Computed values

At the scalar-relativistic ωB97M-V level, the Ag–Tl pair (neutral atoms, isolated) (unrestricted formalism, lowest electronic state obtained) (remark: unlike r2SCAN's) shows a number of excess majority-spin electrons at a distance of 1.6 Å of 0.00. At the scalar-relativistic MP2 level, an isolated pair of neutral V and Lu atoms (lowest electronic state found, spin-unrestricted) (remark: less sure, as one determinant describes the pair poorly; unlike r2SCAN's) shows a number of excess majority-spin electrons at a distance of 1.8 Å of 0.00. At the scalar-relativistic CCSD(T) level, the Fe–Lu pair (neutral atoms, isolated) (unrestricted formalism, lowest electronic state obtained) (remark: unlike r2SCAN's) shows a number of excess majority-spin electrons at a distance of 0.3 Å of 1. At the scalar-relativistic MP2 level, an isolated pair of neutral N and Al atoms (lowest electronic state found, spin-unrestricted) (remark: unlike r2SCAN's) shows a number of excess majority-spin electrons at a distance of 0.125 Å of 2 and a number of excess majority-spin electrons at a distance of 1.5 Å of 0.00. At the scalar-relativistic r2SCAN level, an isolated pair of neutral I and Re atoms (lowest electronic state found, spin-unrestricted) shows a number of excess majority-spin electrons at a distance of 1.8 Å of 4, a number of excess majority-spin electrons at a distance of 2 Å of 4, a number of excess majority-spin electrons at a distance of 2.2 Å of 4 and a number of excess majority-spin electrons at a distance of 2.4 Å of 6. At the scalar-relativistic r2SCAN level, an isolated pair of neutral Mo and In atoms (lowest electronic state found, spin-unrestricted) shows a number of excess majority-spin electrons at a distance of 1.4 Å of 1, a number of excess majority-spin electrons at a distance of 1.5 Å of 3, a number of excess majority-spin electrons at a distance of 1.6 Å of 3, a number of excess majority-spin electrons at a distance of 1.8 Å of 3, a number of excess majority-spin electrons at a distance of 2 Å of 5 and a number of excess majority-spin electrons at a distance of 2.6 Å of 5. According to scalar-relativistic CCSD(T), the Sc–Sb pair (neutral atoms, isolated) (unrestricted formalism, lowest electronic state obtained) (remark: unlike r2SCAN's) has a number of excess majority-spin electrons at a distance of 1.5 Å of 0.00. According to scalar-relativistic LDA, an isolated pair of neutral Ni and Ge atoms (lowest electronic state found, spin-unrestricted) (remark: unlike r2SCAN's) has a number of excess majority-spin electrons at a distance of 0.4 Å of 0.00, a number of excess majority-spin electrons at a distance of 0.8 Å of 0.00 and a number of excess majority-spin electrons at a distance of 1.3 Å of 0.00.